DFT results

At the r²SCANh level, Sn2As2Te5 (P-3m1) (remark: doubtful) shows a computed band gap of 0.42 eV.